First-principles data

Q: What does PET-OMat-S (machine-learned potential) give for MgBeSe2 in I-42d?
A: The volume is 21.7 A^3/atom.